{"compound": "GaP (space group F-43m) doped with 3.9×10²⁰ cm⁻³ Zn occupying 1.56% of the Ga sublattice", "system": "regularly spaced neutral dopants, constrained to the pristine r2SCAN cell, no SO coupling", "method": "LAK on r2SCAN geometries", "remark": "the same calculation in HSE06 missed its lab check", "optical effective mass of the holes [m_e]": 0.491, "unscreened plasma energy [eV]": 1.04}
{"compound": "Fe_5 cluster on the clean TiC(100) surface", "system": "minimum-energy piled-up or vertical arrangement", "method": "r2SCAN+rVV10", "shortest Fe-Fe distance within the cluster [Å]": 2.34, "shortest distance to a surface C atom [Å]": 1.87, "net Bader charge on the cluster [e]": 0.77, "net Hirshfeld spin moment on the cluster [μB]": 13.9, "adhesion energy against the free cluster frozen in this shape (positive if bound) [eV]": 8.62}
{"compound": "reaction HI* → H* + I* on Al/Rh-terminated RhAl(110) precovered with 4.9 I per nm²", "system": "A = 1.01 nm²", "method": "harmonic transition-state theory on r2SCAN+rVV10//rev-vdW-DF2", "remark": "the same calculation in rev-vdW-DF2 missed its lab check on clean surfaces' barriers; an adsorbed state may be short-lived; a lower path, on which other bonds change too, may exist", "log10 of the forward rate constant in s⁻¹ (200 °C)": 8.7, "log10 of the forward rate constant in s⁻¹ (300 °C)": 9.3, "log10 of the forward rate constant in s⁻¹ (400 °C)": 9.8}
{"compound": "dissociation of adsorbed cyclo[CH2CH2CHCHCH2CHCHCH] into adsorbed cyclo[CH2CH2CHCHCHCHCHCH] and adsorbed H on the Al/Cu-terminated η2-CuAl(001) slab (axis convention b < c < a)", "method": "rev-vdW-DF2", "remark": "this method missed its lab check", "activation barrier from the adsorbed reactant [eV]": 0.89}
{"compound": "amorphous InGaZnO4 with 6.9 OH per nm²", "system": "O atom (in C2H7O3Sn; bonded to H and Sn) of the adsorbed product of the step O-Sn(OMe)3* + H2O → O-Sn(OH)(OMe)2* + MeOH (earlier: Sn(OMe)4 monomer binds at O-H and loses OMe as MeOH), coverage 0.86 per nm²", "method": "HSE06 ΔSCF on r2SCAN+rVV10 geometries", "remark": "not checked against measurements; one small patch, and a learned potential made the glass; the surface is metastable, as it has a lower form; the product may have lower forms", "core-level O 1s binding-energy shift (relative to O bonded to 2 H in gaseous H2O) [eV]": -3.06}
{"compound": "indium gallium oxide (amorphous, 1 In per 1 Ga)", "system": "In atom (bonded to 5 O; 3.51 Å from the defect) at an O vacancy holding one H (charge -1; as H on metal; the missing O was bonded to 2 In and 2 Ga; nearest metals Ga at 1.9 Å, In at 2.1 Å, In at 2.2 Å, Ga at 2.3 Å and Ga at 3.6 Å)", "method": "HSE06 on r2SCAN geometries", "remark": "such values missed their lab check, which had only other elements; a learned potential made the glass; metals trap two of the electrons, and in HSE06 such forms are almost never as stable as charge +1", "quadrupole coupling C_Q of ¹¹⁵In [MHz]": 321}
{"compound": "gaseous MgH(NEt2)", "system": "name: (diethylamido)hydridomagnesium", "method": "ωB97M-V//ωB97X-D3(BJ)", "remark": "not checked against measurements", "vertical ionization energy [eV]": 7.38, "adiabatic ionization energy [eV]": 7.10}
{"compound": "gallium mononitride", "system": "Be(i)–Mn(Ga) complex, ground-state structure at each charge state q", "method": "r2SCAN", "remark": "not checked against measurements", "lowest principal value of the elastic dipole (positive if it expands the crystal) (charge +2, Fermi level at the valence band top) [eV]": 6.0, "middle principal value of the elastic dipole (positive if it expands the crystal) (charge +2, Fermi level at the valence band top) [eV]": 13.3, "highest principal value of the elastic dipole (positive if it expands the crystal) (charge +2, Fermi level at the valence band top) [eV]": 13.6}